ordered Cd0.25Zn0.75Se (space group P-43m)
functional: the study of doping limits (r2SCAN+rVV10, against HSE06's band edges)
n-type doping limit below the conduction-band bottom: -0.22 eV
p-type doping limit above the valence-band top: -0.37 eV
lower doping limit: -0.37 eV

FeSi-type RuSi (space group P213)
functional: the study of doping limits (r2SCAN, against HSE06's band edges)
n-type doping limit below the conduction-band bottom: -0.30 eV
p-type doping limit above the valence-band top: -1.18 eV

Zn2PN3 (space group Cmc21)
functional: the study of doping limits (r2SCAN, against HSE06's band edges)
n-type doping limit below the conduction-band bottom: 0.74 eV
p-type doping limit above the valence-band top: 0.47 eV

CuCdAlTe3 (space group Cm)
functional: the study of doping limits (r2SCAN+rVV10, against HSE06's band edges)
n-type doping limit below the conduction-band bottom: 0.81 eV
p-type doping limit above the valence-band top: -0.09 eV
higher doping limit: 0.81 eV